With r2SCAN with semicore states, we obtain for amorphous In-Ga-Zn oxide (In:Ga:Zn = 5:1:3) (defect-free) (remark: such values missed their lab check; a learned potential made the glass) a mean ¹⁷O QCC magnitude (C_Q, average of 6 quenched configurations) of 2.99 MHz, a mean ¹⁷O QCC magnitude (C_Q, lowest of 6 quenched configurations) of 2.79 MHz, a largest site-averaged ¹⁷O C_Q magnitude among 6 quenched models of 3.10 MHz, a 1σ scatter of the mean quadrupole coupling constant magnitude C_Q of ¹⁷O over 6 quenched samples of 0.12 MHz, an average absolute ⁶⁷Zn quadrupole coupling constant C_Q over 6 quenched models of 21.4 MHz and a lowest average absolute ⁶⁷Zn quadrupole coupling constant C_Q of 6 quenched models of 20.2 MHz.

With LAK on r2SCAN geometries, we obtain for the 108 O atoms in a-InGaO (In:Ga = 1:5) (quenched sample no. 4, free of defects) (remark: such values missed their lab check; a learned potential made the glass) a mean absolute ¹⁷O quadrupolar coupling constant C_Q over all sites of 4.50 MHz, a mean abs(C_Q) of ¹⁷O (4 sites, O–metal CN = 2) of 5.58 MHz, a mean abs(C_Q) of ¹⁷O (91 sites, O–metal CN = 3) of 4.75 MHz and a mean abs(C_Q) of ¹⁷O (13 sites, O–metal CN = 4) of 2.46 MHz.